HfWO4 (No. 65) by LAK -> N(E) within ~0.2 eV of E_F 0.678 states/eV per atom
B2 TiNi, at p = 9 GPa by GGA-PBEsol -> N(E) within ~0.2 eV of E_F 1.311 states/eV per atom, mean Fermi velocity ⟨v_F⟩ 3.610 10⁵ m/s
MoWO5 (No. 107) by GGA-PBE -> N(E) within ~0.2 eV of E_F 0.406 states/eV per atom
Pb2TiTaO6 (P4/mmm) by GGA-PBEsol -> N(E) within ~0.2 eV of E_F 0.291 states/eV per atom
ZrTaNb2N4 (No. 156) by LAK -> N(E) within ~0.2 eV of E_F 0.228 states/eV per atom
Ga2Pb (No. 227) by GGA-PBE -> N(E) within ~0.2 eV of E_F 0.445 states/eV per atom
AuZn (Pm-3m), on the lattice of CuZn by GGA-PBEsol -> N(E) within ~0.2 eV of E_F 0.205 states/eV per atom, mean Fermi velocity ⟨v_F⟩ 15.66 10⁵ m/s, G_Hill 69.09 GPa, Young's modulus (Voigt–Reuss–Hill average) 196.0 GPa, second-order elastic constant C11 423.1 GPa, second-order elastic constant C12 390.2 GPa
LuRu3C (No. 221), biaxially strained by -1.2% in the (110) plane by r²SCAN+SOC -> N(E) within ~0.2 eV of E_F 0.582 states/eV per atom